When a-Y₂O₃-Ta₂O₅ (42 mol% Ta₂O₅, balance Y₂O₃) is calculated with r2SCAN+rVV10 (remark: a learned potential made the glass), the dens. is 6.587 g/cm^3, the Young's modulus of elasticity is 107.100 GPa, the mean cationic coordination number ⟨CN⟩ is 6.358, the average bond length d_avg is 2.186 Å and the ΔEf is -3.521 eV atom⁻¹.